According to r2SCAN+rVV10, the etch step (*O)2SiF2 + CHF3(g) → (*O)SiF3 + *OCHF2 (CHF3 breaking the Si-O back bond; once the site has reacted with 1 HF) on low-cristobalite SiO2(101) carrying 4.9 single silanol (≡Si–OH) sites per nm² (1.63 nm² cell) has a length of the new Si-F bond in the product of 1.56 Å and a length of the new O-C bond in the product of 1.38 Å.